r²SCAN-D4//ωB97X-D3(BJ) predicts that the gas-phase electron-impact dissociative ionization Ge(SiH₃)₄ + e⁻ → SiH₃⁺ + Ge(SiH₃)₃ + 2e⁻ (remark: not checked against measurements) has a thermochemical onset at 0 K of 11.13 eV.
ωB97M-V//ωB97X-D3(BJ) predicts that gaseous Mo(OH)2⁺ (quartet, cation of: dihydroxomolybdenum) (remark: the doublet is spin-contaminated, so the true gap may differ much) has an electronic energy of the doublet relative to the quartet of 0.41 eV.
HSE06-D3(BJ)//r²SCAN+rVV10 predicts that the etch step (*Si)2(*SiH)Si(NH2) + HF(g) → (*Si)2SiF(NH2) + *SiH2 (HF breaking the Si-Si dimer bond) on Si(100)-2×1 with the dangling bond of every dimer atom saturated by one H (in-plane cell area of 1.18 nm²) (remark: not checked against measurements) has an adsorption energy E_ads before reaction (negative = exothermic) of -0.53 eV and a product energy relative to the separated reactants of -1.35 eV.
r²SCAN+rVV10 gives the reaction O(surface) + Cl2(g) → 2 Cl(surface) + 1/2 O2(g) on initially bare monoclinic HfO2(-111), after replacing 3.1 O per nm² by 2 Cl each (1.31 nm² cell) (remark: not checked against measurements) a ΔEr averaged over coverage from 0 to this value of -1.27 eV.